Simulation summary

crystal; space group; case; theory; atomic volume [Å³ per atom]
IrRhPt10; I4/mmm; +3% biaxial strain in the (001) plane; PBEsol; 15.1
ordered HgS₀.₂₅Se₀.₇₅; No. 166; -; r2SCAN; 23.0
Sr₃AsBr₃; No. 221; -; r²SCAN+SOC; 34.9
ordered AlAs₀.₂Sb₀.₈; No. 82; at 0.5 GPa; PET-OMat-S+D3(BJ) (machine-learned potential); 27.5